{"formula": "α-Li2IrO3", "sg": "C2/m", "case": "(010) surface, 4.2 Å film", "xc": "LDA", "mean density of states in a window of roughly ±0.2 eV centred on EF [states/eV per atom]": 0.788}
{"formula": "Al3PdRh2Zr3", "sg": "P-62m", "xc": "HSE06", "mean density of states in a window of roughly ±0.2 eV centred on EF [states/eV per atom]": 0.363}
{"formula": "MnAuAg", "sg": "I4mm", "case": "(110) surface, 9.4 Å film", "xc": "PBEsol", "mean density of states in a window of roughly ±0.2 eV centred on EF [states/eV per atom]": 0.521, "spin polarization around the Fermi energy [%]": -37.30, "largest local spin magnetic moment μ_spin [μ_B]": 4.067}
{"formula": "AlCu2Sc3", "sg": "P4/mmm", "case": "(101) facet, thickness t = 12.3 Å", "xc": "PBEsol", "mean density of states in a window of roughly ±0.2 eV centred on EF [states/eV per atom]": 0.892}
{"formula": "TiRh2Al", "sg": "I4/mmm", "case": "(100) surface, 8.2 Å film", "xc": "HSE06", "mean density of states in a window of roughly ±0.2 eV centred on EF [states/eV per atom]": 0.490}
{"formula": "NiPd", "sg": "C2/m", "case": "(001) facet, thickness t = 8.6 Å", "xc": "WC", "mean density of states in a window of roughly ±0.2 eV centred on EF [states/eV per atom]": 1.493, "spin polarization around the Fermi energy [%]": -78.92, "largest local spin magnetic moment μ_spin [μ_B]": 0.833}
{"formula": "SnRuLa", "case": "(001)-oriented film, thickness ≈ 10 Å, indices referred to the ordered cell, Lu substituted for the outermost La", "xc": "SG4", "mean density of states in a window of roughly ±0.2 eV centred on EF [states/eV per atom]": 0.680}
{"formula": "NbTi2B4", "sg": "Immm", "xc": "r2SCAN", "mean density of states in a window of roughly ±0.2 eV centred on EF [states/eV per atom]": 0.285}
{"formula": "Hf5N4", "sg": "I4/m", "case": "(100) surface, 14.2 Å film", "xc": "r2SCAN", "mean density of states in a window of roughly ±0.2 eV centred on EF [states/eV per atom]": 0.446}
{"formula": "PdRh5Y6", "sg": "Cmmm", "case": "(010) facet, thickness t = 21.5 Å", "xc": "r2SCAN+D3(BJ)", "mean density of states in a window of roughly ±0.2 eV centred on EF [states/eV per atom]": 0.524}
{"formula": "Ni2PdCo2", "sg": "I4/mmm", "case": "(001) facet, thickness t = 8.8 Å", "xc": "r2SCAN", "mean density of states in a window of roughly ±0.2 eV centred on EF [states/eV per atom]": 1.002, "spin polarization around the Fermi energy [%]": -71.92, "largest local spin magnetic moment μ_spin [μ_B]": 2.091}
{"formula": "Al2Ni", "sg": "C2/m", "case": "(100) facet, thickness t = 19.3 Å", "xc": "LDA", "remark": "doubtful", "mean density of states in a window of roughly ±0.2 eV centred on EF [states/eV per atom]": 0.479}